Calculated properties

We ran r2SCAN on Ni6CuB2 (space group Immm) and found that its shortest B–B bond length is 1.84 angstrom, its Ni–B nearest-neighbor distance is 2.00 angstrom, its Cu–B nearest-neighbor distance is 2.30 angstrom and its Ni–Cu nearest-neighbor distance is 2.32 angstrom.
We ran r2SCAN on Ca2CuSi3 (space group Fmmm) and found that its Cu–Si nearest-neighbor distance is 2.29 angstrom and its Ca–Si nearest-neighbor distance is 3.17 angstrom.
When Mg2Pt5Si3 (space group Cmc21) is calculated with r2SCAN, the Pt–Si nearest-neighbor distance is 2.38 angstrom, the Mg–Si nearest-neighbor distance is 2.70 angstrom and the Mg–Pt nearest-neighbor distance is 2.75 angstrom.
We ran r2SCAN on Zr2AgGa (space group Fm-3m) and found that its Zr–Ag nearest-neighbor distance is 2.93 angstrom and its Zr–Ga nearest-neighbor distance is 2.93 angstrom.